{"formula": "CaInBr3(110) slab", "sg": "Cmcm, no. 63", "case": "8.0 Å slab", "xc": "DFT-HSE06", "calculated lowest direct bandgap [eV]": 3.768}
{"formula": "CeO2", "case": "(111) film, about 9 Å thick, with Se for the outermost O", "xc": "DFT-HSE06", "calculated lowest direct bandgap [eV]": 1.411}
{"formula": "GaAlSSe2(010) slab", "sg": "Cc, no. 9", "case": "11.5 Å slab", "xc": "HSE12s+SOC", "calculated lowest direct bandgap [eV]": 3.025}
{"formula": "Cs2Zn2STe2", "sg": "C2/m", "case": "(110) surface, 8.2 Å film", "xc": "DFT-HSE06", "calculated lowest direct bandgap [eV]": 2.999}
{"formula": "Y3Sc2InN6(010) slab", "sg": "Cmmm, no. 65", "case": "14.2 Å slab", "xc": "DFT-HSE06", "calculated lowest direct bandgap [eV]": 1.366}
{"formula": "RbAgHgSe2", "sg": "C2/m, no. 12", "xc": "HSEsol", "calculated lowest direct bandgap [eV]": 0.756}
{"formula": "GaAl2As3(11-20) slab", "sg": "P3m1, no. 156", "case": "6.0 Å slab", "xc": "HSE06@PBE", "calculated lowest direct bandgap [eV]": 1.212}
{"formula": "Sr5N2S2", "sg": "C2/m, no. 12", "xc": "DFT-PBEsol", "calculated lowest direct bandgap [eV]": 0.885}
{"formula": "Rb2PdP2", "sg": "Cmcm, no. 63", "xc": "MS0", "calculated lowest direct bandgap [eV]": 1.394}
{"formula": "Sb3AsS6", "sg": "P21/m, no. 11", "case": "two-dimensional crystal, number of layers: 2", "xc": "HSEsol", "calculated lowest direct bandgap [eV]": 1.086}
{"formula": "ZrMoSe4", "sg": "Cm, no. 8", "xc": "HSE03", "calculated lowest direct bandgap [eV]": 0.474}
{"formula": "KNaPdSe2", "sg": "Cmc21", "case": "(110) surface, 10.7 Å film", "xc": "HISS", "calculated lowest direct bandgap [eV]": 0.331}